Calculated properties

Ti5C2N3 [R-3m] by DFT (LDA) → density of states N(E) averaged over approximately EF ± 0.2 eV 0.336 states/eV per atom
8H-silicon carbide, ε_biax = +1.5% in the (0001) plane by HSE06@PBE → calculated Eg (direct) 3.886 eV; vs measured: unstrained SiC (cubic, F-43m): smallest direct gap = 6.0 eV (300 K)
CuAu-type InGaAs2, +2% uniaxial strain parallel to [110] by DFT-PBEsol → atomic volume 25.5 Å³/atom
CoAgCu2 [R3m] by DFT-PBEsol → intraband plasma energy for polarisation parallel to the c axis 6.393 eV, orientation-averaged ρλ product 8.269 10⁻¹⁶ Ω m², ρλ perpendicular to the c-axis 7.719 10⁻¹⁶ Ω m², (ρλ)_c 9.645 10⁻¹⁶ Ω m²
Al4P2AsSb [Pmm2] by DFT-PBE (remark: doubtful) → CBM effective mass 0.29 mₑ
Al3GaSb4 [P-43m] by DFT-r2SCAN → calculated band gap 0.77 eV
stishovite (silica) by PBE+D3(BJ) → energy relative to the C2 phase -2.22 meV per atom
KTlCl2 [P-3m1] by PBE0@PBE → calculated Eg (direct) 5.347 eV
TiWN [P31m], +1.2% biaxial strain in the (0001) plane by DFT-PBE → a 5.201 Å, c-axis lattice parameter 4.762 Å, mass per unit volume 10.97 g/cm3, ⟨dNN⟩ 2.091 Å, shortest W–neighbor distance in the first coordination shell 2.081 Å, maximum distance from W to its first-shell neighbors 2.122 Å
CdSnZn2O4 [Imm2], under 2.5 GPa by PBE+D3(BJ) → atomic volume 14.6 Å³/atom
Rh4CoAl3 [P3m1] by PET-OMat-S (machine-learned potential) → bulk modulus 176 GPa
ditungsten nitride [P-31m], ε_biax = -2% in the (0001) plane by DFT-PBE → a 5.077 Å, c-axis lattice parameter 4.988 Å, mass per unit volume 17.08 g/cm3, ⟨dNN⟩ 2.080 Å, shortest W–neighbor distance in the first coordination shell 2.067 Å, maximum distance from W to its first-shell neighbors 2.128 Å; vs measured: unstrained W2N (cubic, Fm-3m): density = 17.7 g/cm³
SnGe2N4 [R3m], under +3.6% shear between [1-100] and [11-20] by HSE06@PBE → calculated Eg (direct) 2.062 eV
Cu2SnGeO6 [R3] by PET-OMat-S (machine-learned potential) → lowest zone-centre optic mode frequency (negative when imaginary) 106.7 1/cm
PbTaSbO6 [F-43m] by DFT-PBEsol (remark: without LO-TO splitting) → ω_max(Γ) 916 1/cm
AgCrP2Se6, two-dimensional crystal, ΔL/L0 = +3.6% along the in-plane direction orthogonal to a shortest lattice vector, other dimensions clamped by DFT-HSE06 → electron affinity (EA) 4.40 eV